formula; system; functional; remark; E_ads (negative for stable adsorption) [eV]
NO adsorbed on OH-terminated amorphous HfO2 (6.7 OH nm⁻²); coverage 0.84 per nm², intact; HSE06-D3//r2SCAN+rVV10; "not checked against measurements; one small patch, and a learned potential made the glass"; -0.33